At the r2SCAN ΔSCF level, a Ga atom (with a share of the trapped electrons; neighbours O at 1.86, 1.90, 2.04 and 2.17 Å; nearest metal In at 2.71 Å; 1.86 Å from the defect) at an O vacancy with one H 2.8 Å away (charge -1; as H on metal; the missing O was bonded to 2 In and 2 Ga; the metals nearest to the vacant site are In at 1.8 Å, Ga at 1.9 Å, In at 2.2 Å, Ga at 2.5 Å and Ga at 3.6 Å) in amorphous In-Ga-O with In:Ga = 2:1 (remark: not checked against measurements; a learned potential made the glass; metals trap two of the electrons, and in HSE06 such forms are almost never as stable as charge +1; includes a lasting rearrangement of the glass; without the cell's charged background, about 0.2 eV higher per unit of positive charge) shows a ΔBE(Ga 2p) relative to the Ga mean in the defect-free film of -0.43 eV. According to HSE06 ΔSCF on r2SCAN geometries, a Ga atom (with a share of the trapped electrons; neighbours O at 1.88, 1.92 and 1.95 Å; nearest metal Ga at 2.49 Å; 4.66 Å from the defect) at interstitial H (charge -1; as a hydroxyl; nearest metals Ga at 2.4 Å, Ga at 2.5 Å, Ga at 2.6 Å, Ga at 2.6 Å and Ga at 2.9 Å) in amorphous Ga-Zn oxide (Ga:Zn = 5:1) (remark: not checked against measurements; a learned potential made the glass; metals trap two of the electrons; includes a lasting rearrangement of the glass; without the cell's charged background, about 0.2 eV higher per unit of positive charge) has a ΔBE(Ga 2p) relative to the Ga mean in the defect-free film of -0.19 eV. According to HSE06 ΔSCF on r2SCAN geometries, a Ga atom (with a share of the trapped electrons; neighbours O at 1.92, 1.97 and 2.11 Å; nearest metal Ga at 2.85 Å; 3.16 Å from the defect) at interstitial H (charge -1; as a hydroxyl; nearest metals Ga at 2.5 Å, Ga at 2.5 Å, Ga at 2.7 Å, Ga at 3.2 Å and Ga at 3.2 Å) in amorphous-phase Ga2O3 (remark: not checked against measurements; a learned potential made the glass; metals trap two of the electrons; without the cell's charged background, about 0.2 eV higher per unit of positive charge) has a ΔBE(Ga 2p) relative to the Ga mean in the defect-free film of -1.15 eV.